Calculated properties

K2AlF5·H2O (space group Cmcm) by r2SCAN -> VB1–VB2 splitting 0.00 eV
CaSeO3 (space group P21) by r2SCAN -> VB1–VB2 splitting 0.19 eV
Cu7PS6 (space group P213) by r2SCAN -> VB1–VB2 splitting 0.00 eV
Mg3(BO3)2 (magnesium orthoborate) (space group R-3c) by r2SCAN -> VB1–VB2 splitting 0.23 eV
Cs3PrTm2Se6 (space group C2/m) by r²SCAN+rVV10 -> VB1–VB2 splitting 0.00 eV
CaCd2P2 (space group P-3m1) by r2SCAN -> VB1–VB2 splitting 0.00 eV
Mg2SiO4 (magnesium orthosilicate) (space group P-3m1) by r2SCAN -> VB1–VB2 splitting 0.36 eV
C22H30MgN4O12 (space group P-1) by r²SCAN+rVV10 -> VB1–VB2 splitting 0.04 eV
K8P2Po (space group Immm) by r²SCAN+rVV10 -> VB1–VB2 splitting 0.00 eV
C16H8N2 (space group P-1) by r²SCAN+rVV10 -> VB1–VB2 splitting 1.12 eV
C11H16O2 (space group P21) by r²SCAN+rVV10 -> VB1–VB2 splitting 0.00 eV
MoBr6 (space group R-3) by r²SCAN+rVV10 -> VB1–VB2 splitting 0.07 eV
Bi4CdS7 (space group Cm) by r²SCAN+rVV10 -> VB1–VB2 splitting 0.30 eV
CaHfBr6 (space group P-31m) by r²SCAN+rVV10 -> VB1–VB2 splitting 0.31 eV
Ag4Cl3F (space group Pmmn) by r2SCAN -> VB1–VB2 splitting 0.00 eV
C12H6O3 (space group C2/c) by r²SCAN+rVV10 -> VB1–VB2 splitting 0.05 eV
BaCaTi2O6 (space group Amm2) by r2SCAN -> VB1–VB2 splitting 0.61 eV
Na2ZrCl6 (sodium hexachlorozirconate) (space group R-3) by r²SCAN+rVV10 -> VB1–VB2 splitting 0.15 eV
SrSc2F8 (space group C2/m) by r2SCAN -> VB1–VB2 splitting 0.28 eV
C14H9F5N2O2 (space group P21) by r²SCAN+rVV10 -> VB1–VB2 splitting 0.00 eV
Cs6HI3Cl2 (space group C2/m) by r²SCAN+rVV10 -> VB1–VB2 splitting 1.00 eV
Bi3InS6 (space group R3m) by r²SCAN+rVV10 -> VB1–VB2 splitting 0.20 eV
C2H2Cs2N10 (space group P212121) by r²SCAN+rVV10 -> VB1–VB2 splitting 0.00 eV
K2Sn(SO4)2 (space group R-3m) by r2SCAN -> VB1–VB2 splitting 0.83 eV
Fr3Rb2Br5 (space group C2/m) by r²SCAN+rVV10 -> VB1–VB2 splitting 0.00 eV
Ag2TeS (space group P1) by r²SCAN+rVV10 -> VB1–VB2 splitting 0.56 eV
NaAcSe2 (space group I41/amd) by r²SCAN+rVV10 -> VB1–VB2 splitting 0.00 eV
Na4Er3TmSe8 (space group R-3m) by r²SCAN+rVV10 -> VB1–VB2 splitting 0.00 eV
3R-tungsten diselenide (space group R3m) by r²SCAN+rVV10 -> VB1–VB2 splitting 1.59 eV
Rb4CdV5O15Cl (space group P4) by r2SCAN -> VB1–VB2 splitting 0.02 eV
Na4Au2BiAs (space group Amm2) by r2SCAN -> VB1–VB2 splitting 0.14 eV
C8H12O2 (space group P-1) by r²SCAN+rVV10 -> VB1–VB2 splitting 0.10 eV